First-principles data

crystal	case	method	remark	E$_{final}$ (ref. neutral site + isolated H atom) [eV]
oxygen vacancy (V_O) in the vicinity of the GeO$_{2}$/Ge(001) interface	5.1 Å into the amorphous GeO2 from interface 2, total charge 0, reaction: Ge-Ge + a free H atom → Ge• + H-Ge, or a bridge of H	DFT (r2SCAN)	one path at one site in one model; may include a change elsewhere in the stack; not checked against measurements	-2.32